Simulation summary

r²SCAN predicts that cleavage on the (10-11) plane of Al2O3 (R-3c) (corundum-type structure, cut between atomic planes 0.44 Å apart, with O outermost on both sides) has a rigid separation energy (at a rigid opening of 1.05 Å) of 4.545 J/m², a rigid separation energy (at a rigid opening of 1.4 Å) of 5.661 J/m², a rigid separation energy (at a rigid opening of 1.9 Å) of 6.609 J/m², a rigid separation energy (at a rigid opening of 2.6 Å) of 7.196 J/m², a rigid separation energy (at a rigid opening of 3.6 Å) of 7.444 J/m² and a rigid separation energy (rigidly separated, far apart) of 7.505 J/m².
LAK on r2SCAN geometries predicts that an O atom (bonded to 3 Ga; 2.57 Å from the defect) at an O vacancy holding two H (charge 0; as two H on metals; the missing O was bonded to 2 Ga and 1 Zn; nearest metals Ga at 1.9 Å, Ga at 2.0 Å, Zn at 2.2 Å, Ga at 3.1 Å and Ga at 3.2 Å) in a-In–Ga–Zn–O with cation ratio In:Ga:Zn = 1:3:2 (remark: such values missed their lab check; a learned potential made the glass) has a quadrupole coupling C_Q of ¹⁷O of 5.04 MHz.
HSE06 on r2SCAN geometries predicts that an O atom (bonded to 3 Ga; 2.89 Å from the defect) (the higher in coupling of 2 such) at an O vacancy (charge 0; the missing O was bonded to 4 Ga; nearest metals Ga at 1.4 Å, Ga at 2.0 Å, Ga at 2.1 Å, Ga at 2.2 Å and Ga at 3.4 Å) in amorphous Ga₂O₃ (a-Ga₂O₃) (remark: such values missed their lab check; a learned potential made the glass) has a quadrupole coupling C_Q of ¹⁷O of 5.89 MHz.
RPBE gives (101)-twinned MnP-type NiSi with Si replaced by B at the twin boundary (0.99 solute atoms per nm²) (remark: not checked against measurements; a lower structure may exist) a segregation energy from the same sort of site in bulk NiSi (negative if bound) (most stable site) of -0.17 eV.
scalar-relativistic CCSD(T) predicts that an isolated pair of neutral Ne and Lu atoms (lowest electronic state found, relative to the separate atoms) (remark: not checked against measurements; less sure, as one determinant describes the pair poorly) has an interaction energy (0.9 Å apart) of 116.5 eV.
r²SCAN predicts that a P-for-O substitution in alpha-quartz SiO₂ (P3₂21, no. 154) (in its lowest form at each charge) (remark: the spin is unsure; not checked against measurements) has a relaxation volume (charge +1, Fermi level at the valence band top) of 19.7 Å³ and a relaxation volume (charge +1, Fermi level at the conduction band bottom) of 34.6 Å³.
r2SCAN-D4/SMD//B3LYP-D4 predicts that Si cluster model SiH(SiH₃)F-SiH₃ undergoing Si-Si oxidation by aqueous peroxyacetic acid (3 further explicit waters, etchant at 1 mol/L, multistep oxidation) (remark: this method missed its lab check) has a Gibbs energy barrier at 25 °C (largest rise from the reactants or any minimum reached first) of 32.6 kJ/mol and a log10 of the Eyring rate per bond in s⁻¹ (25 °C, 1 mol/L of etchant) of 7.1.
rev-vdW-DF2 predicts that an ordered monolayer of the thiol C11H24S (R-SH → RS* + ½ H2, R = undecyl) on bare TiN(100) surface (3.2 molecules per nm², 2 per cell) (remark: this kind of calculation missed its lab check; such tilts were far too large) has a mean tilt of the tails from the surface normal of 55 degrees.